DFT results

Compound & Case & Functional & Remark & Result \\
\hline
the gas-phase ion-pair formation e⁻ + GeFCl → GeCl⁺ + F⁻ + e⁻ & - & ωB97M-V//ωB97X-D3(BJ) & not checked against measurements & thermodynamic threshold (T = 0 K) 9.41 eV \\
gas-phase ion-pair formation e⁻ + SnMe3(dmp) → SnMe2(dmp)⁺ + CH3⁻ + e⁻ & dmp: 3-dimethylaminopropyl & ωB97M-V//ωB97X-D3(BJ) & not checked against measurements & thermodynamic threshold (T = 0 K) 7.32 eV \\
polar orthorhombic (Pca21) Hf0.5Zr0.5O2 with La on 3.12% of the cation sites, Y on 3.12% of the cation sites and compensating vacancies on 1.56% of the O sites & stress-free, one quasi-random Hf15Zr15LaYO63 cell, uniform polarization reversal through the tetragonal structure & r2SCAN+rVV10 & not checked against measurements & energy barrier to polarisation reversal, ΔEb 56.1 meV per formula unit; reaction energy of polarization switching, E_final − E_initial, without dopant rearrangement 30.8 meV per formula unit; spontaneous polarization Ps (half the switched charge along c) 47.9 μC/cm² \\
non-crystalline Ga-Zn oxide of metal composition Ga:Zn = 1:2 & O atom (neighbours Ga at 1.87 Å (which has 4 O), Ga at 1.88 Å (4 O), Ga at 1.99 Å (4 O); 2.62 Å from the defect) at an O vacancy (charge +1; the missing O was bonded to 1 Ga and 2 Zn; nearest metals Ga at 1.8 Å, Zn at 2.1 Å, Zn at 2.3 Å, Zn at 3.2 Å and Ga at 3.4 Å) & LAK on r2SCAN geometries & not checked against measurements; a learned potential made the glass; it may ionize in a larger cell; this form is never the stable one in HSE06 & ¹⁷O isotropic hfcc -117 MHz; ¹⁷O hyperfine coupling Axx (smallest-magnitude principal value) -107 MHz; principal value of A(¹⁷O) with the second-largest magnitude -108 MHz; largest-magnitude principal value of the ¹⁷O hyperfine tensor -135 MHz \\